compound & symmetry & method & mean electron mass [electron masses] \\
\hline
CsTlV2Br8 & #148 & r²SCAN+U+rVV10 & 11.00 \\
RbNaPtS2 & #36 & r2SCAN & 0.77 \\